Calculated properties

formula & space group & functional & result & observed \\
\hline
BiAsO4 & I41/a & r²SCAN & theoretical density 7.60 g cm⁻³; E$_{compound}$ − E$_{competing}$ phases -136 meV atom⁻¹; cohesive energy 4.18 eV per atom & density = 7.64 g/cm³ (tetrarooseveltite, scheelite type, from X-ray cell) \\
tetragonal Mg$_5$Sn$_2$ & P4$_2$/mnm & r²SCAN+rVV10 & theoretical density 3.51 g cm⁻³; E$_{compound}$ − E$_{competing}$ phases 162 meV atom⁻¹; cohesive energy 2.35 eV per atom; Fermi-level density of states 0.30 per eV per atom & - \\